First-principles data

underdense amorphous InGaZnO4 of density 5.24 g/cm³, O atom (bonded to 2 In and 1 Zn; 3.55 Å from the defect) at an O vacancy holding two H (charge 0; as two H on metals; the missing O was bonded to 2 In and 2 Zn; nearest metals In at 1.9 Å, In at 2.2 Å, Zn at 2.3 Å, Zn at 2.3 Å and Ga at 3.4 Å)
functional: r²SCAN
remark: such values missed their lab check; a learned potential made the glass
oxygen-17 quadrupolar coupling C_Q: 5.08 MHz
asymmetry η_Q of the quadrupole coupling tensor: 0.29